Computed values

1. Cu₄Ag₅ [P31m, no. 157]: HSE06 calculated bandgap energy 0.00 eV
2. trinickel phosphide [Cmcm, no. 63], (001) surface, 6.6 Å thick layer: HSE06 calculated bandgap energy 0.00 eV [measured: bulk Ni3P (I-4): band gap = 0 eV (a metal, no gap)]
3. IrMnLiO₆ [P312, no. 149], (112̄0) surface, 10.0 Å thick layer: BEEF-vdW calculated bandgap energy 0.00 eV
4. Pt₂ScY [Fm3̄m, no. 225]: HSEsol calculated bandgap energy 0.00 eV
5. Au₄Pd₂Ba [I4/mmm, no. 139], (101) surface, 12.9 Å thick layer: BEEF-vdW calculated bandgap energy 0.00 eV
6. BiRhSr [P2₁/m, no. 11]: HSEsol (remark: doubtful) calculated bandgap energy 0.22 eV
7. Bi₄Au₃AgCs₈ [C2/m, no. 12]: PBE0 calculated bandgap energy 1.94 eV
8. ordered Cd₀.₇₅Hg₀.₂₅S [Pm, no. 6]: r2SCAN calculated bandgap energy 0.92 eV
9. HoAgTe2 [P-421m]: PBEsol calculated bandgap energy 0.00 eV
10. Al₄Cr₃ [I4/mmm, no. 139], (100) surface, 4.5 Å thick layer: r2SCAN (remark: doubtful) calculated bandgap energy 0.00 eV
11. PtV₂ [Fmmm, no. 69]: r2SCAN calculated bandgap energy 0.00 eV
12. Ni₃Rh [Pm3̄m, no. 221], (111) surface, 6.2 Å thick layer: rVV10 calculated bandgap energy 0.00 eV
13. NbZr₄N₄ [I4/m, no. 87], (100) surface, 3.5 Å thick layer: HSEsol calculated bandgap energy 0.00 eV
14. In₅Cu₂Sr [C2/m, no. 12], (001) surface, 12.1 Å thick layer: PBEsol calculated bandgap energy 0.00 eV
15. BiK₃O₄ [P1̄, no. 2], (100) surface, 12.1 Å thick layer: r2SCAN calculated bandgap energy 1.74 eV
16. Cu₅Ni₆Ta [P2/m, no. 10], (001) surface, 18.4 Å thick layer: HSE06 calculated bandgap energy 0.00 eV
17. Au3SnBi3, (10-11) film, about 14 Å thick (on the ordered crystal's own axes): HSEsol calculated bandgap energy 0.00 eV
18. TiLu₂MgO₆ [R3̄, no. 148], (112̄0) surface, 8.1 Å thick layer: PBEsol calculated bandgap energy 3.18 eV
19. ordered In₀.₂Al₀.₈P₀.₈As₀.₂ [R3m, no. 160], (112̄0) surface, 4.0 Å thick layer: PBEsol+D3(BJ) calculated bandgap energy 2.16 eV
20. Pd₂V [Immm, no. 71], (100) surface, 9.4 Å thick layer: HSE06 calculated bandgap energy 0.00 eV
21. C11b PdTi₂: LDA calculated bandgap energy 0.00 eV
22. Sn₃InLa₃ [C2/m, no. 12]: vdW-DF-cx calculated bandgap energy 0.00 eV
23. InNiRh₂B [P4/mmm, no. 123]: HSE06 calculated bandgap energy 0.00 eV
24. NiHfGe [P6₃mc, no. 186], (112̄0) surface, 8.1 Å thick layer: TM calculated bandgap energy 0.00 eV
25. TiAg₂Te₃ [Cmc2₁, no. 36]: HSE06 calculated bandgap energy 0.90 eV
26. BiGa₂SbO₈ [Cmmm, no. 65]: HSE06 calculated bandgap energy 1.64 eV
27. Zr₈N₃O₂ [C2/m, no. 12], (110) surface, 11.0 Å thick layer: HISS calculated bandgap energy 0.00 eV
28. ordered Hf₀.₅Ti₀.₅PtS₄ [P2/m, no. 10]: SOGGA11-X calculated bandgap energy 2.97 eV
29. PdCa₂H₄ [I4/mmm, no. 139]: HSEsol calculated bandgap energy 0.63 eV
30. Mg₆Ba₂SiGe₂ [Amm2, no. 38]: HSE06 calculated bandgap energy 0.00 eV
31. Rh₃Sc [Pm3̄m, no. 221], (311) surface, 3.5 Å thick layer: HISS calculated bandgap energy 0.00 eV
32. In₄CuAg₂ [C2/m, no. 12], (001) surface, 5.4 Å thick layer: HSE06 calculated bandgap energy 0.00 eV